With r2SCAN, we obtain for Rh diffusion via vacancies in orthorhombic TiSi (space group Pnma) (replacing titanium, paired with a titanium vacancy, with b < c < a) a net atomic charge of Rh from Bader analysis, lowest-energy state of -0.68 e, a Rh magnetic moment in the lowest-energy configuration of 0 Bohr magnetons, a ground-state relaxation volume of -5.0 Å3 and a closest Rh-Si contact in the lowest-energy structure of 2.46 Å.

Calculations on Rh diffusion via vacancies in trigonal V2N (space group P-31m) (on the V sublattice, in a pair with one V vacancy) with r2SCAN yield a net atomic charge of Rh from Bader analysis, lowest-energy state of -0.24 e, a Rh magnetic moment in the lowest-energy configuration of 0 Bohr magnetons, a ground-state relaxation volume of -1.0 Å3 and a closest Rh-N contact in the lowest-energy structure of 2.00 Å.

With r2SCAN, we obtain for Rh diffusion via vacancies in cubic TiN (space group Fm-3m) (substitutional on the Ti site, paired with V_Ti) a net atomic charge of Rh from Bader analysis, lowest-energy state of 0.90 e, a Rh magnetic moment in the lowest-energy configuration of 0 Bohr magnetons, a ground-state relaxation volume of -1.7 Å3 and a closest Rh-N contact in the lowest-energy structure of 2.08 Å.

Calculations on Rh migration by the vacancy mechanism in WC (space group P-6m2) (on W's site, paired with a vacancy of W) with r2SCAN yield a net atomic charge of Rh from Bader analysis, lowest-energy state of 0.33 e, a Rh magnetic moment in the lowest-energy configuration of 0 Bohr magnetons, a ground-state relaxation volume of -3.0 Å3 and a closest Rh-C contact in the lowest-energy structure of 2.22 Å.

With r2SCAN, we obtain for an added Rh atom in a-GeS2 (+1 charge state, average over supercells) (remark: a learned potential made the glass; the guest binds to a flaw of the glass in some cells) a Q_Bader(Rh) at the initial minimum of the migration path of 0.17 e, a net spin moment at the start of migration of 0.0 Bohr magnetons, a nearest-neighbor distance of Rh in the initial state of migration of 2.34 Å and a strain energy of the amorphous host at the initial state of the hop of 2.51 eV.

With r2SCAN, we obtain for Rh(W) in cubic W (space group Im-3m) a Bader charge on Rh of -0.85 e, a local magnetic moment on Rh of 0 Bohr magnetons, a V_rel of -1.4 Å3 and a closest Rh-W contact of 2.77 Å.